First-principles data

An O atom (bonded to 2 In, 1 Ga and 1 Zn; 2.41 Å from the defect) at an O vacancy (charge 0; the missing O was bonded to 2 In, 1 Ga and 1 Zn; nearest metals Ga at 2.0 Å, Zn at 2.5 Å, In at 2.6 Å, In at 2.9 Å and Zn at 3.3 Å) in underdense amorphous InGaZnO$_{4}$ of density 4.75 g/cm³ was studied in r²SCAN (remark: not checked against measurements; a learned potential made the glass; with the core hole its sign may differ), where its initial-state O 1s binding-energy shift (relative to its element's mean in the defect-free film) equals 0.55 eV and its initial-state O 1s binding-energy shift (relative to the same atom without the defect) equals 0.06 eV.